Computed values

compound	symmetry	system	method	remark	result
the reaction AlCl3* → AlCl2* + Cl* on Ir(111)	-	-	rev-vdW-DF2	this method missed its lab check	activation energy (Ea) relative to the adsorbed reactant state 0.31 eV; ETS relative to the gas-phase reactant -1.75 eV
amorphous InGaZnO4 quenched at 270 K/ps	-	Zn atom (bonded to 4 O at 1.87 to 2.12 Å), pristine, quenched model 6	r²SCAN	such values missed their lab check; a learned potential made the glass; the sign means little, as η is near 1	⁶⁷Zn NMR quadrupolar coupling parameter C_Q -31.5 MHz; asymmetry ηQ of the quadrupole coupling tensor 0.90
amorphous 1:4:1 indium-gallium-zinc oxide	-	In atom (bonded to 5 O; 3.18 Å from the defect) at interstitial H (charge -1; as H on metal; nearest metals Ga at 1.6 Å, Ga at 2.9 Å, Ga at 3.1 Å, In at 3.2 Å and In at 3.2 Å)	LAK on r²SCAN geometries	such values missed their lab check, which had only other elements; a learned potential made the glass; usually not the lowest form at this charge; includes a lasting rearrangement of the glass	nuclear quadrupole interaction constant C_Q(¹¹⁵In) -146 MHz
sapphire (Al2O3)	-	V_Al, net magnetization 1 μB (q = -2), 0 μB (q = -3)	HISS	such values missed their lab check	classical (Franck-Condon) emission energy for radiative electron capture at charge -2 5.31 eV; vertical absorption energy for exciting an electron from the defect at charge -3 to the conduction band 8.58 eV; vertical emission energy for radiative hole capture at charge state -3 0.86 eV; vertical optical transition energy for hole ionization at q = -2 4.14 eV
gaseous NCCHO	-	-	PBE0-D3(BJ)	-	R(C-N) 1.15 Å; C-C distance 1.47 Å; R(C-H) 1.10 Å; R(C-O) 1.20 Å
the gas-phase ligand exchange TaI5 + AlH(CH3)2 → TaHI4 + Al(CH3)2I	-	-	PW6B95-D3(BJ)//ωB97X-D3(BJ)	not checked against measurements	ΔrH(298 K) -54.5 kJ mol⁻¹
clean Rh(111)	-	intact adsorbed BCl3, adsorbed at an areal density of 1.01/nm²	r²SCAN on r²SCAN+rVV10 geometries	at best metastable, as a reacted form is lower	WF after adsorption 5.07 eV
InP:Cd (F-43m, N_Cd = 3.1×10²⁰ cm⁻³, 1.56% of In sites)	-	periodic impurity array (q = 0), undoped r2SCAN+rVV10 latt. params., w/o SOC	LAK on r²SCAN geometries	not checked against measurements	distance of the Fermi level below the top of the valence band when as many holes are added to the undoped host's rigid bands 0.106 eV; Fermi-level density of states N(EF) for the same number of holes in rigid host bands 4.4e+21 per eV per cm³
the reaction SiCl3CH3* → CH3* + SiCl3* on Si-terminated Mo3Si(110)	-	-	optB88-vdW//rev-vdW-DF2	the same calculation in rev-vdW-DF2 missed its lab check; only an estimate, as no saddle converged; further bonds break past the saddle	activation energy (Ea) relative to the adsorbed reactant state 1.40 eV; ETS relative to the gas-phase reactant 0.82 eV
LiNbO3	No. 161	isostructural with LiNbO3, stretched biaxially to equal strains in the (0001) plane, thickness free to change	HSE06 on r²SCAN geometries	past the first instability in r2SCAN; on a coarse k-mesh that may miss the band edges	energy gap Eg at the strain of maximum r2SCAN stress 4.61 eV
beta-Ga2O3	C2/m	interstitial C, charge +3, spin 1/2, about Cs symmetry, nucleus: Ga with 4 O at 1.79 to 1.96 Å, 2.68 Å from the atom with the most spin	r²SCAN on HSE06 geometries	this charge is never the stable one	⁶⁹Ga nuclear quadrupole coupling eQV_zz/h 43.0 MHz; spin-up minus spin-down electron count in the atom's Voronoi cell 0.018 electrons
FeAl (110) surface	No. 221	Fe site 2.28 Å under the highest surface atom, optimized 1×1 slab, 16.1 Å thick, cut between layers with spacing d = 2.01 Å, Fe + Al termination at both top and bottom	r²SCAN	a lower, probably false magnetic state was set aside	outward relaxation relative to the bulk-terminated position 0.07 Å; magnitude of the lateral shift from the unrelaxed bulk position 0.00 Å; Bader effective charge Q -1.52 e; nearest-neighbour Fe-Fe distance 2.301 Å
rhombohedral AlF3	-	Cl_i	HSE	a lower state may be missing; the host's gap may be too narrow; this method missed its lab check	(0/+1) thermodynamic transition level above the valence band edge 3.32 eV; (0/+1) thermodynamic transition level below the conduction band edge 7.21 eV
a shorted capacitor of polar (Pca21) Hf0.5Zr0.5O2 (001) between N-ended WN(0001) electrodes	-	8 cation planes thick, ordered alloy, NiAs-type WN strained to fit the film, abrupt single-domain model, polarization counted from cubic fluorite	r²SCAN+rVV10	the same calculation in HSE06 missed its lab check; the electrode is strained by up to 7.2%; the relaxation didn't fully converge; an electrode reconstructed	electron barrier height for polarization directed away from the interface 1.35 eV; electron barrier Φe at the interface with positive bound polarization charge 2.84 eV; p-type SBH (polarization away from the interface) 3.30 eV; p-type SBH (polarization into the interface) 1.81 eV
the gas-phase dissociative electron attachment e⁻ + AlH2(SiMe3) → AlH(SiMe3)⁻ + H	-	-	CCSD(T)//ωB97X-D3(BJ)	not checked against measurements	0 K thermochemical limit for the reaction 2.18 eV
gaseous iPrCp	-	name: isopropylcyclopentadienyl radical	r²SCAN-D4//ωB97X-D3(BJ)	this method's mean absolute error is over its lab check's limit	adiabatic electron affinity (EA_a) 1.62 eV
LuOs2Si2	No. 139	r2SCAN-relaxed structure	LAK + Boltzmann transport with a constant mean free path	the same calculation in r2SCAN missed its lab check	low-field Hall coefficient R0 for H ∥ a at T = 295 K 1.72 ×10⁻¹⁰ m³/C; low-field ordinary Hall coeff. (295 K, B ∥ c, n-type negative) 2.50 ×10⁻¹⁰ m³/C; orientationally averaged weak-field ordinary Hall coefficient at 295 K 1.98 ×10⁻¹⁰ m³/C
Si(111), with one Cl on each top Si atom, after replacing 5.2 Cl per nm² by F	-	removal of one surface atom as SiF(g), 1.15 nm² cell	HSE06//r²SCAN+rVV10	not checked against measurements; an upper bound	lowest removal energy found among the sites, with any ligands supplied by the surface 6.07 eV
OH-covered anatase TiO2(001) with 4.7 nm⁻² on-top OH, after one-for-one F-for-OH exchange of 3.1 OH nm⁻²	-	removal of one surface atom as TiF4(g), surface area of 1.28 nm² per cell	r²SCAN+rVV10	not checked against measurements; a rebuilt layer, which a real surface needn't reach; an upper bound	lowest removal energy found among the sites, with any ligands supplied by the surface 6.26 eV
InAs	No. 216	antimony replacing arsenic at the intrinsic stacking fault on the (111) plane, charge q = 0, vs. the same site in the bulk crystal	r²SCAN (VASP)	not checked against measurements	relative defect energy ΔE at a hexagonal (h) site 0.4 Å from the fault mid-plane towards the anion-polar face -0.007 eV; site energy ΔE in a hexagonal (h) stacking environment, 3.1 Å from the centre of the planar defect towards the cation-terminated face -0.004 eV; relative energy of the site in a cubic-stacked layer 4.0 Å from the fault centre towards the anion-terminated face -0.002 eV; relative energy of the site in a cubic-stacked layer 11.1 Å from the fault centre towards the anion-terminated face 0.000 eV
Si(001)-2x1:Cl	-	reaction SiH4(g) + Cl* → SiH3* + HCl(g) (exchange with a surface group; the two bonds swap partners) at a surface Ge atom next to Si, A = 2.36 nm² per surface cell	rev-vdW-DF2//r²SCAN+rVV10	not checked against measurements; a higher saddle may lie on the way; other bonds change too; the saddle covers only a later part of the step	Ea from the adsorbed state 1.49 eV; saddle-point energy relative to the separated reactants 1.36 eV; reverse reaction barrier relative to the adsorbed product state 1.00 eV
gas-phase reaction InMe2(iBu) → InMe2 + iBu	-	-	a collision-limit estimate on PBE0-D3(BJ)	not checked against measurements	maximum possible log10 k∞ at 200 °C, k∞ in s⁻¹ -6.8; maximum possible log10 k∞ at 300 °C, k∞ in s⁻¹ -2.1; maximum possible log10 k∞ at 400 °C, k∞ in s⁻¹ 1.2
bare, unpassivated (110) RuAl	-	C atom (bonded to 2 O and C, and to Ru of the surface) of intact adsorbed EtCOOH, adsorbed at an areal density of 1.00/nm²	RPBE ΔSCF on r²SCAN+rVV10 geometries	not checked against measurements	C 1s BE shift referenced to C with 2 O and one C as bonded neighbours in propanoic acid vapour, after addition of the adsorbate-free substrate's work function -3.48 eV
YNi2Al3	No. 191	r2SCAN-relaxed structure	r²SCAN + Boltzmann transport with a constant mean free path	this method missed its lab check; the mean Hall coefficient's sign depends on the scattering that is assumed	low-field Hall coefficient R0 for H ∥ a at T = 295 K 1.57 ×10⁻¹⁰ m³/C; low-field ordinary Hall coeff. (295 K, B ∥ c, n-type negative) -10.5 ×10⁻¹⁰ m³/C; orientationally averaged weak-field ordinary Hall coefficient at 295 K -2.45 ×10⁻¹⁰ m³/C